diamond cubic Si (No. 227), pair made of a substitutional N impurity and a substitutional Au impurity, charge 0, spin 1, about C3v symmetry, nucleus: Si with 4 Si at 2.35 to 2.36 Å, 5.92 Å from the atom with the most spin, mean of 6 alike by HSE06 (remark: the ground state is unsure) -> net spin on the atom (in its Voronoi cell) 0.033 electrons, net s spin on the atom (in its PAW sphere) 0.003 electrons, net p spin on the atom (in its PAW sphere) 0.013 electrons, net d spin on the atom (in its PAW sphere) 0.001 electrons